the elementary step cyclo[C(CC)CCH(O)CHCHCH]* → cyclo[C(CC)CCH(O)CCHCH]* + H* on the Mo(111) surface was studied in r2SCAN+rVV10//rev-vdW-DF2 (remark: the same calculation in rev-vdW-DF2 missed its lab check), where its activation barrier from the adsorbed reactant equals 1.38 eV. the decomposition of surface-bound CCCHCHCHCC to surface-bound CCCHCCHCC and hydrogen adatom on Ru(10-15) was studied in RPBE//rev-vdW-DF2, where its activation barrier from the adsorbed reactant equals 1.63 eV. the decomposition of surface-bound CH<sub>3</sub>C(C)OH to surface-bound CH<sub>3</sub>C(C)O and hydrogen adatom on Rh(111) was studied in optB88-vdW//rev-vdW-DF2 (remark: the same calculation in rev-vdW-DF2 missed its lab check), where its activation barrier from the adsorbed reactant equals 0.57 eV. Within RPBE//rev-vdW-DF2, the decomposition of surface-bound CF<sub>3</sub>CHO to surface-bound CF<sub>3</sub>CO and hydrogen adatom on Ir(211) is found to have an activation barrier from the adsorbed reactant of 0.26 eV and an energy of the transition state relative to the gas-phase reactant of -0.77 eV.